Simulation summary

## Th2TeI2 (R-3m)
GGA-PBE results
ΔEf: -1.04 eV per atom

## Rb2MnV2O6Cl2 (Cm, #8)
r2SCAN+U results
maximum on-site magnetic moment: 4.10 μ_B
Js: 0.00 T
ferromagnetic stabilization energy relative to the lowest competing magnetic order: -22 meV per magnetic atom